First-principles data

## corundum-type Ga₂O₃, Pt interstitial (Ptᵢ)
G₀W₀@r²SCAN + r²SCAN relaxation energies results
remark: a lower state may be missing; spin-orbit coupling matters here, and is left out; less sure for a partly filled d or f shell; the host's gap may be too narrow; not converged with the cell's size; not checked against measurements
(2+/0) charge transition level above the VBM: 3.51 eV

## monoclinic HfO₂ in P2₁/c, No. 14, Nb–Si defect pair (NbHf–SiHf), μ_tot(q = +1) = 0 μB, μ_tot(q = 0) = 1 μB
HISS results
remark: this method missed its lab check
(1+/0) charge transition level above the VBM: 4.46 eV
(1+/0) charge transition level below the CBM: 2.11 eV

## 4H-SiC in P6₃mc, No. 186, Si–vacancy defect pair (SiC–VC), both defects at cubic (k) sites of the C sublattice, net magnetic moment 0 μB when the charge is +2 and 1 μB when it is +1
HSE results
(2+/1+) charge transition level above the VBM: 1.22 eV
(2+/1+) charge transition level below the CBM: 1.92 eV

## ordered Hf₀.₅Zr₀.₅O₂ in P2₁, No. 4, Ag interstitial (Agᵢ), ordered phase of the alloy
r²SCAN with HSE06 band edges results
remark: a lower state may be missing; less sure for a partly filled d or f shell; the carriers may be the host's own; the host's gap may be too narrow; the guest may have taken a host atom's site
(1+/1−) charge transition level above the VBM: 4.22 eV
(1+/1−) charge transition level below the CBM: 1.49 eV

## α-Al2O3 in R-3c, Hf on Al's site next to interstitial H, net spin 0 μB at charge +2 and 1 μB at charge +1, in a metastable form at charge +1
r²SCAN results
remark: one charge is never the lowest (negative U); the pair isn't bound at some charges; this method missed its lab check
(2+/1+) charge transition level above the VBM: 5.89 eV
(2+/1+) charge transition level below the CBM: 1.26 eV

## quartz (SiO₂) in P3₂21, No. 154, C–Cu defect pair (C_O–Cuᵢ), μ_tot(q = -2) = 1 μB, μ_tot(q = -3) = 0 μB, q = -2 in a metastable atomic configuration
HSE results
remark: one charge is never the lowest (negative U); an unsure charge correction
(2−/3−) charge transition level above the VBM: 5.77 eV
(2−/3−) charge transition level below the CBM: 2.06 eV

## zinc-blende ZnS, antisite S on the Zn sublattice (SZn), μ_tot(q = +1) = 1 μB, μ_tot(q = 0) = 0 μB
HSE results
(1+/0) charge transition level above the VBM: 0.69 eV
(1+/0) charge transition level below the CBM: 2.69 eV

## wurtzite AlN in P63mc, C on N's site next to a vacancy of Al, net spin 0 μB at charge 0 and 1 μB at charge -1, in a metastable form at charge -1
r²SCAN results
remark: it has rearranged away from the named sites; one charge is never the lowest (negative U); the same atoms are lower as another defect; this method missed its lab check
(0/1−) charge transition level above the VBM: 3.44 eV
(0/1−) charge transition level below the CBM: 1.47 eV

## Ni substitution at W paired with a neighbouring H adatom, free-standing 2D 2H-WSe₂
r²SCAN+rVV10 results
remark: such values missed their lab check
(1+/0) charge transition level above the VBM: 0.26 eV
(1+/0) charge transition level below the CBM: 1.45 eV
(+1/0) charge transition level relative to the vacuum level: -5.09 eV
(0/1−) charge transition level above the VBM: 1.06 eV
(0/1−) charge transition level below the CBM: 0.64 eV
(0/-1) charge transition level relative to the vacuum level: -4.28 eV

## rhombohedral AlLaO₃, Fe interstitial (Feᵢ)
r²SCAN with HSE06 band edges results
remark: a lower state may be missing; less sure for a partly filled d or f shell; r2SCAN misplaces the host's 4f levels; the host's gap may be too narrow
(3+/2+) charge transition level above the VBM: 1.75 eV
(3+/2+) charge transition level below the CBM: 3.57 eV
(2+/1+) charge transition level above the VBM: 2.85 eV
(2+/1+) charge transition level below the CBM: 2.47 eV
(1+/0) charge transition level above the VBM: 3.52 eV
(1+/0) charge transition level below the CBM: 1.79 eV

## YAG (Al₅Y₃O₁₂) in Ia3̄d, No. 230, As dopant on an Y site (AsY)
DD-RSH-CAM results
remark: the host's gap may be too wide
(0/2−) charge transition level above the VBM: 6.14 eV
(0/2−) charge transition level below the CBM: 1.94 eV